Calculated properties

crystal & system & theory & remark & ¹⁷O quadrupolar coupling constant C_Q [MHz] & electric-field-gradient (EFG) asymmetry η \\
\hline
amorphous InGaZnO4 (cooled at 270 K/ps) & O atom (bonded to 3 In; 3.78 Å from the defect) at an O vacancy (charge +2; the missing O was bonded to 2 In and 1 Ga; nearest metals In at 2.6 Å, In at 2.6 Å, Zn at 2.8 Å, In at 2.9 Å and Ga at 3.1 Å) & r2SCAN meta-GGA & such values missed their lab check; a learned potential made the glass & 4.49 & 0.44 \\